In the lab, MgO (phase not stated) shows a band gap of 7.8 eV (bulk value, approximate). When h-magnesium monoxide is calculated with HSE06 hybrid DFT, the calculated energy band gap is 5.05 eV.

We ran SOGGA11 on AuNaLi2O (space group P4/mmm) and found that its calculated energy band gap is 0.71 eV.